DFT results

the gas-phase reaction GaH2(NEtMe) → GaH3 + MeN=CHMe was studied in ωB97M-V//PBE0-D3(BJ) (remark: not checked against measurements), where its one-step enthalpic barrier at 298 K equals 144.1 kJ/mol, its Δ‡G (one step, 298 K, 1 bar) equals 147 kJ/mol, its Δ‡G (one step, 500 K, 1 bar) equals 149 kJ/mol and its Δ‡G (one step, 700 K, 1 bar) equals 150 kJ/mol. Within ωB97M-V//ωB97X-D3(BJ), the protonolysis reaction NbF5 + (CH3)2NNH2 → Nb(CH3N(CH3)NH)F4 + HF in the gas phase (remark: this method missed its lab check on activation energies; the saddle lies below the separated products) is found to have an enthalpy of activation at 298 K (singlet pathway, from separated reactants) of -2.5 kJ/mol. Within r2SCAN-D4//PBE0-D3(BJ), the gas-phase reaction Ir(iPr-amd)(C2H4)2 + NH3 → Ir(NH2)(C2H4)2 + HiPr-amd (iPr-amd: N,N'-diisopropylacetamidinato) (remark: not checked against measurements; the saddle lies below the separated products; the barrier from the reactants' complex may be much higher) is found to have an apparent enthalpy barrier of the single step at 298 K, relative to infinitely separated reactants of -8.5 kJ/mol. Within PBE0-D3(BJ)//ωB97X-D3(BJ), the gas-phase ligand exchange MoH2Cp2 + Al(CH3)2Cl → MoHCp2Cl + AlH(CH3)2 (remark: not checked against measurements; the saddle lies below the separated products) is found to have an enthalpy of activation at 298 K (singlet pathway, from separated reactants) of 86.1 kJ/mol. the gas-phase reaction SiEt4 + HF → SiEt3F + C2H6 was studied in ωB97M(2)//PBE0-D3(BJ) (remark: not checked against measurements; the barrier from the reactants' complex may be much higher), where its apparent enthalpy barrier of the single step at 298 K, relative to infinitely separated reactants equals 151.2 kJ/mol. the gas-phase reaction MoOF4 + Si(NH2)4 → Mo(OSi(NH2)3)(NH2)F4 (second reactant: a molecular model of an amino group; surface modeled: silicon nitride) was studied in PBE0-D3(BJ)//ωB97X-D3(BJ) (ωB97X-V for some structures) (remark: not checked against measurements; part of the path wasn't followed, so the barrier may be higher), where its enthalpy of activation at 298 K (singlet pathway, from separated reactants) equals 60.0 kJ/mol. the formation of W(SiH3O)(OH)Cl2 from WO2Cl2 and SiH4 via gas-phase addition was studied in PW6B95-D3(BJ)//ωB97X-D3(BJ) (remark: not checked against measurements; strong spin-orbit coupling is left out), where its enthalpy of activation at 298 K (singlet pathway, from separated reactants) equals 196.3 kJ/mol. the gas-phase reaction Ag(Me-amd) + H2O → Ag(OH) + HMe-amd (Me-amd: N,N'-dimethylacetamidinato) was studied in ωB97M-V//PBE0-D3(BJ) (remark: not checked against measurements; the saddle lies below the separated products; the reactants first form a complex; the barrier from the reactants' complex may be much higher), where its apparent enthalpy barrier of the single step at 298 K, relative to infinitely separated reactants equals -63.0 kJ/mol, its GTS − ΣG(separated reactants) at 298 K and 1 bar, one step equals -16 kJ/mol, its GTS − ΣG(separated reactants) at 500 K and 1 bar, one step equals 17 kJ/mol and its GTS − ΣG(separated reactants) at 700 K and 1 bar, one step equals 50 kJ/mol. the gas-phase reaction Si(OtBu)4 + NH3 → Si(NH2)(OtBu)3 + tBuOH was studied in r2SCAN-D4//PBE0-D3(BJ) (remark: not checked against measurements; the barrier from the reactants' complex may be much higher), where its apparent enthalpy barrier of the single step at 298 K, relative to infinitely separated reactants equals 155.1 kJ/mol. Within PBE0-D3(BJ)//ωB97M-V, the gas-phase reaction CH3NC(CH3)NCO → CH3NCCH2 + NHCO (remark: the same calculation in ωB97M-V missed its lab check on main-group barriers) is found to have an enthalpy barrier at 298 K for one step of 179.7 kJ/mol. Within PBE0-D3(BJ), the gas-phase reaction SbBr3 + HF → SbFBr2 + HBr (remark: not checked against measurements; the barrier from the reactants' complex may be much higher) is found to have an apparent enthalpy barrier of the single step at 298 K, relative to infinitely separated reactants of 55.4 kJ/mol and an Eyring activation entropy of one step at 298 K and 1 bar, with separated reactants as reference of -133 J/(mol K). Within CCSD(T)//ωB97X-D3(BJ), the gas-phase reaction HfCl4 + SiH(NH2)3 → HfHCl3 + SiCl(NH2)3 (second reactant: a molecular model of a hydride on nitride; surface modeled: silicon nitride) (remark: not checked against measurements; the saddle lies below the separated products; another of the model's groups binds in the highest saddle, which may lie too low; a lower saddle may exist; its basis overbinds saddles with such heavy atoms, so the barrier is probably too low) is found to have an enthalpy of activation at 298 K (singlet pathway, from separated reactants) of -1.0 kJ/mol. the gas-phase reaction BiH2(NEt2) → BiH + HNEt2 was studied in ωB97M-V//PBE0-D3(BJ) in PySCF (remark: not checked against measurements; the products need a change of spin), where its one-step enthalpic barrier at 298 K equals 135.1 kJ/mol. Within PW6B95-D3(BJ)//ωB97X-D3(BJ), the gas-phase reaction of Mo(CO)5 with CH3OH giving the oxidative-addition product MoH(CH3O)(CO)5 (remark: the same calculation in ωB97M-V missed its lab check on activation energies) is found to have an enthalpy of activation at 298 K (singlet pathway, from separated reactants) of 105.1 kJ/mol. Within PW6B95-D3(BJ)//ωB97X-D3(BJ), the gas-phase ligand exchange MoBr4 + Si2H6 → MoHBr3 + SiH3SiH2Br (remark: not checked against measurements) is found to have an activation enthalpy at 298 K relative to the separated reactants on the triplet surface of 79.8 kJ/mol. the gas-phase silylation TaF5 + SiH4 → Ta(SiH3)F4 + HF was studied in r2SCAN-D4//ωB97X-D3(BJ) (remark: not checked against measurements; the saddle lies below the separated products), where its enthalpy of activation at 298 K (singlet pathway, from separated reactants) equals 174.2 kJ/mol. Within ωB97M-V//PBE0-D3(BJ), the gas-phase reaction In(OEt)3 + H2S → In(OEt)2(SH) + EtOH (remark: not checked against measurements; the reactants first form a complex; the barrier from the reactants' complex may be much higher) is found to have an apparent enthalpy barrier of the single step at 298 K, relative to infinitely separated reactants of -42.6 kJ/mol, a GTS − ΣG(separated reactants) at 298 K and 1 bar, one step of 5 kJ/mol, a GTS − ΣG(separated reactants) at 500 K and 1 bar, one step of 39 kJ/mol and a GTS − ΣG(separated reactants) at 700 K and 1 bar, one step of 72 kJ/mol. the gas-phase reaction SiF2I2 → SiF2 + I2 was studied in CCSD(T)//PBE0-D3(BJ) (remark: the same calculation in ωB97M-V missed its lab check on main-group barriers), where its enthalpy barrier at 298 K for one step equals 341.5 kJ/mol. Within PBE0-D3(BJ), the gas-phase reaction SnMe3(NHMe) → SnHMe3 + HN=CH2 (remark: not checked against measurements) is found to have a one-step enthalpic barrier at 298 K of 246.8 kJ/mol and an activation entropy ΔS‡ at T = 298 K and p = 1 bar for a single step of -19 J/(mol K). the gas-phase reaction GaMe2(OiPr) → GaHMe2 + Me2CO was studied in r2SCAN-D4//PBE0-D3(BJ) (remark: not checked against measurements; the saddle lies below the separated products), where its one-step enthalpic barrier at 298 K equals 101.0 kJ/mol. the gas-phase reaction VI4 + H2O → VI3(OH) + HI was studied in r2SCAN-D4//PBE0-D3(BJ) (remark: not checked against measurements; the barrier from the reactants' complex may be much higher), where its apparent enthalpy barrier of the single step at 298 K, relative to infinitely separated reactants equals 33.8 kJ/mol. the gas-phase reaction Mo(NMe2)4 + HF → MoF(NMe2)3 + HNMe2 was studied in PBE0-D3(BJ)//ωB97M-V (remark: not checked against measurements; the saddle lies below the separated products; the reactants first form a complex; a lower saddle may have been missed; the barrier from the reactants' complex may be much higher), where its apparent enthalpy barrier of the single step at 298 K, relative to infinitely separated reactants equals -44.0 kJ/mol. the gas-phase abstraction Ir(acac)(CO)2 + Cl → Ir(CH3C(O)CHC(CH2)O)(CO)2 + HCl (acac: acetylacetonate) was studied in r2SCAN-D4//ωB97X-D3(BJ) (remark: the same calculation in ωB97M-V missed its lab check on activation energies), where its activation enthalpy at 298 K relative to the separated reactants on the doublet surface equals -47.2 kJ/mol. Within CCSD(T)//PBE0-D3(BJ), the gas-phase reaction TiH(OEt)3 → Ti(OEt)2 + EtOH (remark: not checked against measurements; the saddle lies below the separated products; the products need a change of spin) is found to have a one-step enthalpic barrier at 298 K of 232.6 kJ/mol.